At the DFT-LDA level, Mn at the Σ3 (111)[1-10] STGB in bcc Mo (replacing Mo, 2.91 solute atoms per nm²) (remark: the functionals differ on the solute's moment) shows a local magnetic moment on the Mn solute of 0.00 μ_B.